First-principles data

Ni2P2Zn (C2/m, No. 12) was studied in r2SCAN, where its interband ε2 (0.5 eV) equals 23, its interband ε2 (0.75 eV) equals 17, its interband ε2 (1 eV) equals 17, its interband ε2 (1.25 eV) equals 14, its interband ε2 (1.5 eV) equals 16 and its interband ε2 (2 eV) equals 19. Within r2SCAN+U, Cl8K2SrU (P2/m, No. 10) is found to have an electron density of states mass of 14 m_e, an effective density of conduction states at 300 K of 1.3e+21 per cm³, a distance to the next conduction band of its spin of 0.00 eV, a distance to the conduction bottom of the other spin of 0.92 eV, a hole density of states mass of 12 m_e and an effective density of valence states at 300 K of 1e+21 per cm³. Ag3Cu2Se4 (P-1, No. 2) was studied in r2SCAN, where its energy of formation equals -0.08 eV/atom. β-LaS3Yb was studied in r2SCAN, where its mean Bader charge (La) equals 1.94 e, its mean Bader charge (Yb) equals 1.85 e and its mean Bader charge (S) equals -1.26 e.